Simulation summary

Ge5Si (space group #156), (11-20) in-plane biaxial strain of +2.25% / MACE-MPA-0 (machine-learned potential) (remark: without LO-TO splitting) / maximum zone-center phonon frequency (no LO-TO splitting): 326 1/cm